Calculated properties

Q: What does PET-MAD-S 1.6 (machine-learned potential) give for the neutral point defect V_Te in AgCuIn₂Se₂Te₂ (C2, monoclinic) (vs. pure elements, 32 atoms/cell)?
A: The defect formation enthalpy ΔHf is 1.98 eV.

Q: What does r2SCAN+rVV10 give for the neutral point defect Ir_Ni in IrNiScY (F4̄3m, cubic) (vs. pure elements, 32 atoms/cell)?
A: The defect formation enthalpy ΔHf is -0.97 eV.